compound, symmetry, method, remark, alloy formation enthalpy from the Cm parent compounds Cd3Hg4STe6 and Zn3Hg4STe6 [meV/atom]
Hg4Cd2ZnSTe6, Cm, optPBE-vdW, doubtful: it includes the strain energy of another functional's geometry, -1.616